At the transition-state theory on optB88-vdW//r2SCAN+rVV10 level, the reaction [C5H7O2]* + Mo(PhEt)2 → [C5H7O2]Mo(PhEt)* + PhEt (Mo(PhEt)2 = bis(ethylbenzene)molybdenum) at a full inhibitor layer of acetylacetone (enol) (bound by Hacac + NH2* → C5H7O2* + NH3; 3.4 per nm²) on non-crystalline Si3N4 with 4.3 surface NH2 and 4.3 surface NH per square nanometer (1.16 nm² periodic slab, gas held at 10 Pa) (remark: not checked against measurements; from a constrained structure, not a true saddle; its edge-sharing tetrahedra may be unusually reactive; one patch of a glass that a learned potential made; the products lie above the transition state; the slab has a lower form; with estimated vibrations) shows an activation energy for reaction out of the adsorbed state from the Arrhenius equation at 250 °C of 1.81 eV, a log10 k_fwd (k_fwd in s⁻¹, adsorbed reactant) at 250 °C of -5.8 and a log10 of the reactive uptake coefficient at 250 °C of -14.7.
At the transition-state theory on r2SCAN+rVV10 level, the reaction O-H* + CoCp2 → O-Co(C5H5)* + CpH (CoCp2 = bis(cyclopentadienyl)cobalt) at a full inhibitor layer of acetic acid (bound by AcOH + OH* → C2H3O2* + H2O; 0.7 per nm²) on amorphous SiO2 with a methylated surface, used as a model of SiOCH, having 2.8 Si-CH3 and 1.4 OH per square nanometer (1.45 nm² periodic slab, gas held at 10 Pa) (remark: not checked against measurements; from a constrained structure, not a true saddle; one patch of a glass that a learned potential made; the slab may have a lower form; the true top may be higher; with estimated vibrations) shows an activation energy for reaction out of the adsorbed state from the Arrhenius equation at 250 °C of 1.62 eV, a log10 of the first-order pre-exponential factor for reaction of the adsorbed species in s⁻¹ at 250 °C of 12.1, a log10 k_fwd (k_fwd in s⁻¹, adsorbed reactant) at 250 °C of -3.6, a common logarithm of the rate coefficient for the reverse process (per second) at 250 °C of 7.4 and a log10 of the reactive uptake coefficient at 250 °C of -15.2.